First-principles data

solid C3H9B (SMILES CB(C)C), molecular crystal, space group C2/c, 4 formula units per primitive cell by rev-vdW-DF2 (remark: the volume may be wrong, to judge by measurements) -> mean B-C bond length 1.573 Å, shortest intermolecular B-B contact 3.65 Å, shortest intermolecular H-H contact 2.29 Å, shortest intermolecular C-H contact 2.91 Å